DFT results

Task: estimate the DFT-HSE06 result for 1T-platinum disulfide.
Answer: theoretical E_g^dir 1.62 eV

Task: estimate the DFT-HSE06 result for HfSiO4 (space group I41/amd).
Answer: theoretical E_g^dir 7.68 eV

Q: What does DFT-HSE06 give for CsNbO₂F₂ (space group P31m, No. 157)?
A: The theoretical E_g^dir is 5.35 eV.

Q: What does DFT-HSE06 give for LiAlSi2S6 (space group Fdd2)?
A: The theoretical E_g^dir is 4.13 eV.

Task: estimate the DFT-HSE06 result for Ac₂FePdO₆ (space group C2/m, No. 12).
Answer: theoretical E_g^dir 1.58 eV

Q: What does r²SCAN+rVV10 give for PdHBr (space group P3m1, No. 156)?
A: The theoretical E_g^dir is 0.63 eV.

Task: estimate the DFT-HSE06 result for Si₃O₄NCl (space group Cm, No. 8).
Answer: theoretical E_g^dir 7.05 eV

Q: What does DFT-HSE06 give for SrCaSn (space group Pnma)?
A: The theoretical E_g^dir is 0.66 eV, the ρ is 3.88 g/cc and the decomposition energy (negative if stable) is -34 meV atom⁻¹.